Simulation summary

crystal & symmetry & case & theory & result \\
\hline
Cr1 Rh2 & Cmcm & - & HSE06 & theoretical band gap 0.00 eV \\
BeZn2Se2Te & P3m1 & - & r2SCAN & formation energy -0.73 eV/atom \\
O1 Rb4 Se1 & P4/mmm & - & LDA & hole mass (harmonic mean over directions) 3.049 m_e \\
Hf2 N2 S1 & P6$_{3}$/mmc & - & PET-MAD-S 1.6 (machine-learned potential) & elastic constant C44 58.01 GPa; Poisson's ratio (Hill average) 0.337; longitudinal speed of sound in a polycrystal 5.075 km/s; transverse speed of sound in a polycrystal 2.517 km/s; elastic Debye temperature 347.4 K \\
TiCoBi & F-43m & - & PBEsol & formation energy -0.36 eV/atom \\
Ga3 O7 V1 & R3m & +2% biaxial strain in the (11-20) plane, other dimensions held & r2SCAN & static dielectric constant 10.2 \\
Co1 Ge1 & Pnma & - & r2SCAN-L & formation energy -0.11 eV/atom \\
Ba1 Bi1 Ca1 F1 & P4/nmm & - & SevenNet-l3i5+D3(BJ) (machine-learned potential) & formation energy -1.95 eV/atom \\